{"compound": "TiNi2", "space_group": "Fd-3m", "method": "PBEsol", "lowest optical phonon frequency at Γ (imaginary shown as negative) [cm-1]": -39.37}
{"compound": "LaIrCuZn intermetallic", "space_group": "R3m", "system": "constrained to the SrIrCuZn lattice", "method": "PBEsol", "lowest optical phonon frequency at Γ (imaginary shown as negative) [cm-1]": 61.41}
{"compound": "W₂MoGeC₄", "space_group": "P3m1", "system": "biaxially strained by +1% in the (112̄0) plane, cell otherwise fixed", "method": "PBEsol", "lowest optical phonon frequency at Γ (imaginary shown as negative) [cm-1]": 50.06}
{"compound": "RbCd₄P₂Bi", "space_group": "R3̄m", "method": "PET-MAD-S 1.6 (machine-learned potential)", "lowest optical phonon frequency at Γ (imaginary shown as negative) [cm-1]": 31.91}